Computed values

Task: estimate the r²SCAN+SOC result for In substituting for Si (next to 1 Ge, 4 Si and 5 W) in W3GeSi5 in Fmm2 (6.67% In) (remark: doubtful).
Answer: density of states N(E) averaged over approximately E_F ± 0.4 eV 0.168 states/eV per atom

Q: What does DFT-PBE give for Ge1 Pt8 Si3 in Pm?
A: The density of states N(E) averaged over approximately E_F ± 0.4 eV is 0.186 states/eV per atom.

Q: What does rVV10 give for Mo3 Pt1 Se4 Te4 in Pm?
A: The density of states N(E) averaged over approximately E_F ± 0.4 eV is 0.363 states/eV per atom.

Task: estimate the PBE+D3(BJ) result for a neutral missing W atom in S2 Se2 V1 W1 in P3m1 (24 atoms/cell).
Answer: density of states N(E) averaged over approximately E_F ± 0.4 eV 0.558 states/eV per atom, spin polarization ratio near the Fermi energy -7.94 %, net spin magnetization integrated over the cell 2.827 μB and highest spin moment of any atom 0.602 μB

Task: estimate the optB88-vdW result for LuThAl6 in P-6m2.
Answer: density of states N(E) averaged over approximately E_F ± 0.4 eV 0.342 states/eV per atom

Q: What does r²SCAN+SOC give for Ag1 Pt2 Zn1 in P4/mmm?
A: The density of states N(E) averaged over approximately E_F ± 0.4 eV is 0.425 states/eV per atom.

Q: What does LDA (VWN) give for TiCoSi in P-62m?
A: The density of states N(E) averaged over approximately E_F ± 0.4 eV is 0.750 states/eV per atom.

Q: What does DFT-PBE give for Al on the Ni site (site 2 of 3) in Co1 Ni3 Si4 in Pm (ε_biaxial = +2%, strain plane (100) in the ordered-cell basis, Al doping level 16.7%)?
A: The density of states N(E) averaged over approximately E_F ± 0.4 eV is 0.335 states/eV per atom.

Q: What does DFT-PBEsol give for S on the N site (site 2 of 2) in C1 N3 Zr4 in C2/m (8.33% S doping) (remark: doubtful: the average over energy may be far from the value at the Fermi level itself, and can even change the other way)?
A: The density of states N(E) averaged over approximately E_F ± 0.4 eV is 0.279 states/eV per atom.

Q: What does DFT (LDA) give for H on the N site in C1 N1 Ta2 in Pmma (substituted fraction x = 1/8)?
A: The density of states N(E) averaged over approximately E_F ± 0.4 eV is 0.460 states/eV per atom.

Task: estimate the DFT-PBEsol result for Cu1 Ga1 S1 Se1 in P3m1.
Answer: density of states N(E) averaged over approximately E_F ± 0.4 eV 0.259 states/eV per atom

Task: estimate the DFT-PBEsol result for LuNiZnIn in F-43m (remark: doubtful).
Answer: density of states N(E) averaged over approximately E_F ± 0.4 eV 0.426 states/eV per atom

Task: estimate the DFT-PBE result for a neutral missing C atom in C1 Si1 in I4/mmm (32-atom simulation cell, +2% equibiaxial strain parallel to (001)).
Answer: density of states N(E) averaged over approximately E_F ± 0.4 eV 0.111 states/eV per atom

Task: estimate the DFT (r2SCAN) result for a neutral interstitial C atom in Nb1 S1 in P-3m1 (36 atoms/cell).
Answer: density of states N(E) averaged over approximately E_F ± 0.4 eV 0.552 states/eV per atom

Q: What does BLYP give for Pt on the Pd site (11-fold site) in Cd1 Pd5 Se1 in P4/mmm (5% Pt doping)?
A: The density of states N(E) averaged over approximately E_F ± 0.4 eV is 0.368 states/eV per atom.

Task: estimate the r²SCAN+rVV10 result for 1T-TaSe2 in P-3m1 (under -3% of biaxial strain in the (0001) plane).
Answer: density of states N(E) averaged over approximately E_F ± 0.4 eV 0.423 states/eV per atom

Q: What does DFT-PBE give for an isolated sheet of Nb2 S1 Se3 (remark: doubtful)?
A: The density of states N(E) averaged over approximately E_F ± 0.4 eV is 0.671 states/eV per atom.

Q: What does DFT (r2SCAN) give for a neutral As vacancy (next to 4 Hf and 2 Mo) in HfMoAs2 in Imm2 (36-atom cell)?
A: The density of states N(E) averaged over approximately E_F ± 0.4 eV is 0.308 states/eV per atom.

Task: estimate the DFT-PBEsol result for S substituting for N in Ti4C3N in Pm-3m (1 in 4).
Answer: density of states N(E) averaged over approximately E_F ± 0.4 eV 0.270 states/eV per atom

Q: What does WC give for Ta2W2CN3 in Fmm2?
A: The density of states N(E) averaged over approximately E_F ± 0.4 eV is 0.230 states/eV per atom and the enthalpy of mixing ΔH_mix from the Pmm2 end members TaWN2 and TaWC2 is -148.5 meV atom⁻¹.

Q: What does DFT-PBE give for Ta on the Hf site in C14 HfAl2 (substituted fraction x = 1/12)?
A: The density of states N(E) averaged over approximately E_F ± 0.4 eV is 0.361 states/eV per atom.

Task: estimate the DFT (r2SCAN) result for a neutral missing Co atom in Co1 Fe1 Si4 in R-3m (24 atoms/cell).
Answer: density of states N(E) averaged over approximately E_F ± 0.4 eV 0.513 states/eV per atom

Task: estimate the DFT-PBE result for Ni3AgAl6 in P-3m1.
Answer: density of states N(E) averaged over approximately E_F ± 0.4 eV 0.240 states/eV per atom and enthalpy of mixing ΔH_mix from the P-3m1 end members Ag2Al3 and Ni2Al3 17.71 meV atom⁻¹

Task: estimate the DFT-PBEsol result for Au1 Pd1 in R-3m ((0001) biaxial strain ε = -0.5% (a {111} plane of the underlying cubic structure)) (remark: doubtful).
Answer: density of states N(E) averaged over approximately E_F ± 0.4 eV 0.654 states/eV per atom

Task: estimate the DFT (r2SCAN) result for Ti3Zn3N in Fd-3m.
Answer: density of states N(E) averaged over approximately E_F ± 0.4 eV 0.663 states/eV per atom

Task: estimate the MS2 result for a neutral missing Hf atom (site 2 of 2) in Hf4 N5 Ti1 in R-3m (30 atoms/cell).
Answer: density of states N(E) averaged over approximately E_F ± 0.4 eV 0.244 states/eV per atom

Q: What does DFT-PBEsol give for P3 Sn1 in R-3m?
A: The density of states N(E) averaged over approximately E_F ± 0.4 eV is 0.225 states/eV per atom.

Q: What does DFT-PBEsol give for TiWAl4 in Fdd2?
A: The density of states N(E) averaged over approximately E_F ± 0.4 eV is 0.595 states/eV per atom.

Q: What does DFT-PBEsol give for Si on the Bi site (site 1 of 2) in Bi2 O6 Ru1 Sc1 in R3 (substituted fraction x = 1/6) (remark: doubtful)?
A: The density of states N(E) averaged over approximately E_F ± 0.4 eV is 0.270 states/eV per atom and the spin polarization ratio near the Fermi energy is -61.10 %.

Task: estimate the WC result for N on the C site (next to 6 Nb) in Al2 C4 Hf3 Nb3 in P-3m1 (substituted fraction x = 1/12).
Answer: density of states N(E) averaged over approximately E_F ± 0.4 eV 0.324 states/eV per atom

Q: What does DFT (r2SCAN) give for Ge1 Si1 Ti1 V1 in Pm ((010) biaxial strain ε_∥ = -0.8%, ordered-cell indexing)?
A: The density of states N(E) averaged over approximately E_F ± 0.4 eV is 0.616 states/eV per atom.

Task: estimate the DFT (r2SCAN) result for Hf5ZrN6 in C2/m.
Answer: density of states N(E) averaged over approximately E_F ± 0.4 eV 0.291 states/eV per atom